Calculated properties

Q: What does PBEsol give for Al2YLuO6 (P4/mmm)?
A: The hole effective mass (harmonic mean over directions) is 0.728 m_0.

Q: What does PBEsol give for fluorite-type lanthanum dihydride (Fm-3m, cubic) ([001] axis strained uniaxially by +0.75%)?
A: The density of states N(E) averaged over approximately E<sub>F</sub> ± 0.2 eV is 0.319 states/eV per atom, the average electron speed at the Fermi level is 5.058 10⁵ m/s, the E<sub>strained</sub> − E<sub>unstrained</sub> is 0.136 meV per atom and the uniaxial tensile stress (negative in compression) is 0.403 GPa.

Q: What does LDA give for Y<sub>3</sub>GaN<sub>4</sub> (R-3m, rhombohedral) (remark: doubtful: it includes the strain energy of another functional's geometry)?
A: The enthalpy of formation is -1.83 eV per atom.

Task: estimate the PBE result for ordered W<sub>0.25</sub>Mo<sub>0.75</sub>S<sub>2</sub> (P-6m2, hexagonal).
Answer: conduction-band effective mass 0.59 m_0